DFT results

* aluminium nitride, Ti–Zr complex (Ti_{Al}–Zr_{Al}), charge -1, spin 1/2, about Cs symmetry, nucleus: N with 3 Al at 1.87 to 1.89 Å, 1 Ti at 2.09 Å and 1 Zr at 2.59 Å, 2.59 Å from the atom with the most spin: PBEsol on HSE06 geometries (remark: the ground state is unsure; the sign means little, as η is near 1) ¹⁴N nuclear quadrupole coupling constant 0.70 MHz